formula	system	theory	shortest bond from adsorbate N to surface Zr [Å]	minimum H-bond length, adsorbate N-H···O (H···acceptor distance) [Å]	largest change in C-N bond length on adsorption [Å]	largest change in N-H bond length on adsorption [Å]
aniline adsorbed on hydroxylated monoclinic ZrO2(-111), with 2.3 terminal OH, 2.3 bridging OH and 2.3 H2O per nm²	coverage 0.75 per nm², intact	r²SCAN+rVV10	2.49	2.15	0.030	0.011